When Ti(NH3)I2* dissociation to Ti(NH2)I2* + H* on the TiN(100) surface exposing both N and Ti is calculated with r2SCAN+rVV10//rev-vdW-DF2 (remark: this method puts whole depositions too far uphill), the ΔE_rxn (species adsorbed separately) is -0.64 eV.
When the reaction Hf(OtBu)4 → Hf(OtBu)3* + OtBu* (Hf(OtBu)4 = tetrakis(tert-butoxo)hafnium) at a full inhibitor layer of aniline (bound by aniline → C6H6N* + ½ H2; 1.9 per nm²), less one molecule per cell, on bare Ru(0001) surface (1.57 nm² cell, gas at 10 Pa) is calculated with transition-state theory on rev-vdW-DF2//r2SCAN+rVV10 (remark: not checked against measurements; the product can fall back, so it assumes a further step that takes 1 s; with estimated vibrations), the log10(r_net / s⁻¹) per site at 150 °C, competing reactions neglected is -3.3, the log10(r_net / s⁻¹) per site at 250 °C, competing reactions neglected is -6.1 and the log10(r_net / s⁻¹) per site at 350 °C, competing reactions neglected is -7.9.
When the surface reaction MoO(OH)I2_ads → MoOI2_ads + OH_ads over Mo(111) is calculated with optB88-vdW//rev-vdW-DF2 (remark: the same calculation in rev-vdW-DF2 missed its lab check; the barrier may be far too high, as the path may not begin at the reactant's lowest pose; only an estimate, as no saddle converged), the intrinsic activation energy of the surface step, from the adsorbed reactant is 0.94 eV.
When the gas-phase dissociative ionization e⁻ + BH(NMe3) → B(NMe3) + H⁺ + 2 e⁻ is calculated with B2GP-PLYP-D3(BJ)//ωB97X-D3(BJ) (remark: not checked against measurements; a ground state's spin is unsure), the 0 K thermochemical limit for the reaction is 17.14 eV.
When Cl substituting for one Si atom in the outermost atomic layer of Si-terminated PtSi(011) (axes b < a < c, Cl relaxes off the site) is calculated with r2SCAN+rVV10 on rescaled rev-vdW-DF2 geometries (remark: the same calculation in rev-vdW-DF2 missed its lab check on pure metals; metastable, as the impurity lies lower away from the site), the formation energy of substitutional Cl on the Si site relative to HCl(g) − 1/2 H2(g) and Si(s) is -0.18 eV and the segregation energy ΔE_seg referenced to a like site 5.1 Å beneath the surface (negative values favour this site) is -3.38 eV.
We ran r2SCAN-D4//ωB97X-D3(BJ) on gaseous MoCp(CO)2 (name: dicarbonyl(cyclopentadienyl)molybdenum) and found that its vertical ionization energy is 7.20 eV.
When an O atom (neighbours Ga at 1.88 Å (which has 4 O), In at 2.12 Å (5 O), In at 2.20 Å (5 O), In at 2.51 Å (5 O); 2.2 Å from the defect) at an O vacancy holding one H (charge +1; as H on metal; the missing O was bonded to 2 In and 1 Ga; nearest metals Ga at 1.8 Å, In at 2.3 Å, In at 2.4 Å, Ga at 3.3 Å and Zn at 3.4 Å) in underdense amorphous InGaZnO4 of density 4.75 g/cm³ is calculated with HSE06 ΔSCF on r2SCAN geometries (remark: not checked against measurements; a learned potential made the glass; without the cell's charged background, about 0.2 eV higher per unit of positive charge), the O 1s core-level binding energy shift relative to the O average in the defect-free film is 0.70 eV.
We ran r2SCAN ΔSCF on r2SCAN+rVV10 geometries on a surface O atom (bonded to H and Si, and to Al of the adsorbate; level with the adsorbate-free surface's top heavy atom) beside intact adsorbed AlMe on α-cristobalite SiO2(101) with 4.9 single silanols per nm² (coverage 0.61 per nm²) (remark: its lab check passed, but had no case like this) and found that its O 1s BE (vs. E_vac of the adsorbate-free surface, one-point calibration to experiment) is 539.05 eV, its XPS chemical shift of O 1s from the substrate component is 1.08 eV, its O 1s core-level shift excluding final-state screening, relative to the same line of the substrate is 0.92 eV and its final-state term of ΔEB(O 1s) relative to the substrate peak is 0.16 eV.
When lanthanum–gallium co-doped tetragonal ZrO2 (P42/nmc), on 6.25% and 6.25% of cation sites respectively, with 3.12% of O sites vacant as compensation (stress-free, one quasi-random Zr28La2Ga2O62 cell) is calculated with r2SCAN+rVV10 (remark: not checked against measurements; the tetragonal cell is distorted, and is tetragonal only on average), the polycrystalline bulk modulus in the Hill approximation is 203 GPa and the polycrystalline shear modulus in the Hill approximation is 70 GPa.
When a C atom (bonded to 3 H and C) of intact adsorbed BuOH on bare W(110) (coverage 0.88 per nm²) is calculated with RPBE ΔSCF on r2SCAN+rVV10 geometries (remark: its lab check passed, but had no case like this; the hole is probably overscreened in this small cell), the Fermi-referenced C 1s XPS binding energy calibrated to a single measured peak is 284.83 eV.
We ran r2SCAN on r2SCAN+rVV10 geometries on reacted Cl2 (split into 2 × Cl (on Al and Ru)) on bare, unpassivated (110) RuAl (coverage 1.00 per nm²) (remark: other products may be lower) and found that its Φ_(surface+adsorbate) is 4.86 eV.
We ran harmonic transition-state theory on RPBE//rev-vdW-DF2 on SiI2N(CH3)2(a) → N(CH3)2(a) + SiI2(a) at the Si-terminated WSi2(112) surface, tetragonal polymorph (remark: a pose with a barely broken bond is lower) and found that its log10 of the site-normalized backward rate constant in s⁻¹ at unit coverages, 300 °C is 7.2.
When a vacancy of Hf in monoclinic HfO2 [P21/c] (net spin 0 μB at charge 0 and 1 μB at charge -1) is calculated with DFT-HSE06, the (-/0) charge transition level above the VBM is 1.99 eV and the (-/0) charge transition level below the CBM is 3.73 eV.
We ran HSE06 (partly with r2SCAN force constants) + T-matrix and Boltzmann transport on a substitutional H impurity in carbon (C) [Fd-3m] (charge -1, 2 unpaired electrons, H relaxed off the site, no free-carrier scattering, 1e20 defects/cm³) (remark: the same calculation in r2SCAN missed its lab check on dopants that give free carriers; leaves out scattering by the defect's spin or reorientation; from a small supercell, whose images affect the defect strongly) and found that its relative reduction in κph (300 K) is 66 % and its excess thermal resistivity at 300 K is 0.73 m K/kW.
When an O atom (bonded to 3 In and 1 Zn at 1.97 to 2.34 Å) in a-InGaZnO (In:Ga:Zn = 2:1:1) (defect-free, quenched sample 3) is calculated with HSE06 on r2SCAN geometries (remark: such values missed their lab check; a learned potential made the glass), the C_Q (e²qQ/h) of ¹⁷O is -2.21 MHz.
When (Sc, Mo) co-doped anatase TiO2 (2 Sc_Ti + 1 Mo_Ti in 8 f.u.) (lowest arrangement found, stress-free, space group Cm, the ideal anatase cell's axes a ≤ b) is calculated with DFT (LDA) (remark: not checked against measurements; includes local shifts around the defects), the average Ti polar off-centering along a is 0.000 Å, the mean Ti polar displacement along the b axis is 0.021 Å, the average Ti polar off-centering along c is 0.017 Å and the P_ion (formal charges) is 2.5 μC/cm².
When yttrium–gadolinium co-doped tetragonal HfO2 (P42/nmc), on 6.25% and 6.25% of cation sites respectively, with 3.12% of O sites vacant as compensation (stress-free, one quasi-random Hf28Y2Gd2O62 cell) is calculated with r2SCAN+rVV10 (remark: this method missed its lab check; the tetragonal cell is distorted, and is tetragonal only on average), the orientationally averaged static dielectric constant, clamped cell is 29.3, the smallest principal component of the clamped static dielectric tensor is 25.8, the intermediate principal static κ at fixed strain is 30.4 and the greatest principal value of the static relative permittivity tensor at zero strain change is 31.6.
When an N atom (bonded to H and 2 C, and to Al of the surface) of intact adsorbed HNMe2 on non-crystalline Al2O3 carrying 7.2 OH per nm² of surface (coverage 0.90 per nm²) is calculated with r2SCAN ΔSCF on r2SCAN+rVV10 geometries (remark: one small patch, and a learned potential made the glass; the surface is metastable, as it has a lower form), the N 1s BE (vs. E_vac of the adsorbate-free surface, one-point calibration to experiment) is 405.89 eV.
When the gas-phase reaction TiCl3 → TiCl2 + Cl is calculated with a collision-limit estimate on r2SCAN-D4//PBE0-D3(BJ) with Lindemann falloff (remark: not checked against measurements), the log10 of the upper-bound first-order rate constant (s⁻¹) at 300 °C under 100 Pa of N2 is -27.3.
We ran RPBE on rescaled rev-vdW-DF2 geometries on S_Si in RhSi(011) (MnP type, Si termination, depth 1.4 Å) (axes b < a < c, S relaxes off the site) (remark: the same calculation in rev-vdW-DF2 missed its lab check on pure metals) and found that its S-for-Si substitutional energy with μ(S) = E(H2S, gas) − E(H2, gas) and μ(Si) = E(solid Si) per atom is 1.07 eV.
When the aqueous-phase reaction between H2O and Si(OH)3(SiH2OH) forming SiH2(OH)2 and SiH(OH)3 (undissociated molecules at 1 mol/L in pure water, no explicit solvent) is calculated with LC-ωPBE-D3(BJ)/SMD//B3LYP-D4 (remark: checked against only a few measurements), the change in Gibbs energy on reaction at 25 °C is -119.8 kJ mol⁻¹.
When silicon (Si) [Fd-3m] (in shear on (110) along [1-10], other stresses relaxed) is calculated with DFT-PBEsol, the true shear stress at a shear strain of 21% is 7.02 GPa, the true shear stress at a shear strain of 24.5% is 7.36 GPa, the true shear stress at a shear strain of 28% is 7.44 GPa, the true shear stress at a shear strain of 31.5% is 7.45 GPa and the true shear stress at a shear strain of 35% is 7.23 GPa.
We ran ωB97M-V/SMD//B3LYP-D4 with no outer waters on [Pb(NH2OH)(OH)(H2O)4]⁺ dissolved in water (distorted pentagonal pyramidal, singlet, ligand bound by 1 amine N, protonated at O on N; ligand, in any protonation state: hydroxylamine) and found that its Wiberg bond index between Pb and the amine N of the ligand is 0.30, its Pb–hydroxido Wiberg BO is 0.52, its smallest Pb–O(water) Wiberg bond index (WBI) is 0.11 and its maximum lead–water bond order (Wiberg) is 0.19.
When initially bare bixbyite In2O3(111), after replacing 1.7 O per nm² by S (1.78 nm² cell) is calculated with r2SCAN+rVV10, the mean Bader charge before modification of surface In bonded to 1 S of the added atoms is 1.91 e, the mean Bader charge of surface In bonded to 1 added S, after modification is 1.80 e, the avg. In-O back bond length, surface before modification, intact bonds, surface In with 1 added S is 2.185 Å and the dbb(In–O), mean over intact back bonds, after modification, surface In bonded to 1 added S is 2.176 Å.
When a free-standing (101) nanofilm (thickness 0.79 nm) of titanium trialuminide (Al3Ti) [I4/mmm] (D022 structure, 9 atomic layers, both faces Al-terminated and cut 0.87 Å above the next Al layer) is calculated with DFT-r2SCAN, the density of states at the Fermi level is 0.382 states/(eV atom).
We ran RPBE//rev-vdW-DF2 on AlF(ads) on Rh(111) (1.01 nm² cell) (remark: not checked against measurements) and found that its ΔE_ads per adsorbate (mean, 15.9 nm^-2, negative = exothermic) is -2.24 eV.
We ran HSE06 on r2SCAN geometries on an O atom (bonded to 1 In, 1 Ga and 2 Zn; 3.77 Å from the defect) at interstitial H (charge +1; as a hydroxyl; nearest metals Zn at 2.3 Å, Zn at 2.4 Å, Zn at 2.4 Å, In at 2.5 Å and Ga at 3.0 Å) in amorphous In-Ga-Zn oxide (In:Ga:Zn = 4:2:3) (remark: such values missed their lab check; a learned potential made the glass) and found that its C_Q (e²qQ/h) of ¹⁷O is -2.29 MHz.
We ran PBE0-D3(BJ)//ωB97X-D3(BJ) on the MnO2 + Cl⁺ + 2e⁻ channel in the electron ionization of gas-phase MnO2Cl (remark: not checked against measurements; a ground state's spin is unsure) and found that its 0 K thermochemical limit for the reaction is 16.13 eV.
When the reaction GeH4(g) → GeH3* + H* (dissociative adsorption; GeH3 goes to the Ge atom and H to the Si atom) at neighbouring atoms of two dimers in one row (bare Si and bare Ge) on clean Si(001)-2x1 (2.36 nm² cell) is calculated with rev-vdW-DF2//r2SCAN+rVV10 (remark: r2SCAN+rVV10 missed its lab check on barriers; a state with two lone dangling bonds may have a lower, spin-polarized form), the activation barrier relative to the adsorbed state is 0.49 eV, the ETS − E(separated reactants) is 0.09 eV, the activation energy for the back reaction is 1.58 eV and the maximum uphill energy along the reaction pathway, from any state to any later one is 0.49 eV.
When SiMe3(NHSiMe3) adsorbed on bare Ta(110) (coverage 0.81 per nm², intact) is calculated with r2SCAN+rVV10, the net charge of the adsorbed species by Bader partitioning is -0.20 e and the change in work function on adsorption (ΔΦ) is -1.60 eV.
We ran ωB97M-V/SMD//B3LYP-D4 with 12 explicit outer waters and a learned potential's vibrations on the aqueous conversion of [In(NH3)(H2O)5]³⁺ (octahedral, singlet) to [In(NH3)(H2O)6]³⁺ (pentagonal bipyramidal, singlet) (balanced by liquid water) (remark: not checked against measurements; unsure by about 10 kJ/mol) and found that its Gibbs energy change under standard-state conditions at 25 °C is 20.0 kJ mol⁻¹.
When the CF3CHCF3 + F⁺ + 2e⁻ channel in the electron ionization of gas-phase CF3CHFCF3 (parent molecule: 1,1,1,2,3,3,3-heptafluoropropane) is calculated with PBE0-D3(BJ)//ωB97X-D3(BJ), the 0 K thermochemical limit for the reaction is 21.92 eV.